DFT results

* Co3Mn2O8 (Imm2): r2SCAN+U D_calc 5.21 g/cc, decomposition energy (negative if stable) 30 meV/atom